Simulation summary

Q: What does rev-vdW-DF2 give for N$_{2}$WZr [P$\bar{6}$, #174]?
A: The electronic DOS in a window of about ±0.4 eV centered on the Fermi energy is 0.172 states/eV per atom.

Task: estimate the DFT-PBEsol result for CGaMnTi [P$\bar{6}$m2, #187].
Answer: electronic DOS in a window of about ±0.4 eV centered on the Fermi energy 0.602 states/eV per atom, DOS spin polarization near E$_{F}$ -19.54 % and maximum spin magnetic moment on a single atom 1.024 μ_B

Task: estimate the DFT-PBEsol result for O$_{4}$VW [P$\bar{4}$2$_{1}$m, #113].
Answer: electronic DOS in a window of about ±0.4 eV centered on the Fermi energy 0.417 states/eV per atom

Q: What does r2SCAN+D3(BJ) give for chlorine replacing tellurium (Cl$_{Te}$) (site 3 of 6) in MoSTe$_{3}$W [Pm, #6] (1-in-12 replacement)?
A: The electronic DOS in a window of about ±0.4 eV centered on the Fermi energy is 0.301 states/eV per atom.

Task: estimate the rMS-RPBEl result for a neutral nitrogen interstitial defect (N$_{i}$) in Cr$_{5}$S$_{8}$ [C2/m, #12] (26-atom simulation cell) (remark: not the ground state).
Answer: electronic DOS in a window of about ±0.4 eV centered on the Fermi energy 0.283 states/eV per atom, DOS spin polarization near E$_{F}$ 55.75 %, net spin magnetic moment per cell 25.05 μ_B and maximum spin magnetic moment on a single atom 2.805 μ_B

Task: estimate the optPBE-vdW result for a neutral Sc vacancy (14-fold site) in Sc4Cu2GaAl [R-3m] (32-atom cell).
Answer: electronic DOS in a window of about ±0.4 eV centered on the Fermi energy 0.771 states/eV per atom

Q: What does HSE12s give for AgAu$_{5}$ [P$\bar{6}$m2, #187]?
A: The electronic DOS in a window of about ±0.4 eV centered on the Fermi energy is 0.242 states/eV per atom.

Q: What does optB88-vdW give for phosphorus replacing selenium (P$_{Se}$) (next to 1 Ga and 3 Ni) in GaNi$_{5}$Se$_{8}$ [I$\bar{4}$m2, #119] (1-in-16 replacement)?
A: The electronic DOS in a window of about ±0.4 eV centered on the Fermi energy is 0.614 states/eV per atom.